DFT results

With ωB97M-V//r2SCAN+rVV10, we obtain for the etch step HF(g) → F (on 1 Ga) + H (on 1 O) (HF splitting its H-F bond, starting over Ga and O) on amorphous InGaZnO₄ surface bearing 6.9 OH per square nanometre (1.16 nm² slab cell) (remark: not checked against measurements; one patch of a glass that a learned potential made; other bonds change too; the surface is metastable, as it has a lower form) an overall reaction energy of the same dissociative step from non-interacting reactants to the most stable final state found (which may not be bonded as written) of -1.66 eV. With RPBE//r2SCAN+rVV10, we obtain for the etch step *HfF2 + HF(g) → *HfF2-F + H (on 1 O) (HF splitting its H-F bond; once the site has reacted with 2 HF) on m-HfO₂(001), clean surface (1.06 nm² slab cell) (remark: not checked against measurements; other bonds change too; the surface is metastable, as it has a lower form) an overall reaction energy of the same dissociative step from non-interacting reactants to the most stable final state found (which may not be bonded as written) of -0.83 eV. With r2SCAN+rVV10, we obtain for the etch step *TiF2 + HF(g) → *TiF2-F + H (on 1 O) (HF splitting its H-F bond; once the site has reacted with 2 HF) on bare anatase TiO₂ (101) slab (1.16 nm² slab cell) (remark: not checked against measurements; other bonds change too) an overall reaction energy of the same dissociative step from non-interacting reactants to the most stable final state found (which may not be bonded as written) of -1.23 eV. Calculations on the etch step *SnF + HCl(g) → *SnF-Cl + H (on 1 F) (HCl splitting its H-Cl bond) on fluorinated (110) surface of rutile SnO₂ carrying 4.7 F/nm² in terminal positions and 4.7 F/nm² in bridging positions (1.29 nm² slab cell) with HSE06-D3(BJ)//r2SCAN+rVV10 (remark: not checked against measurements; other bonds change too; sensitive to the slab's thickness) yield an overall reaction energy of the same dissociative step from non-interacting reactants to the most stable final state found (which may not be bonded as written) of 1.13 eV.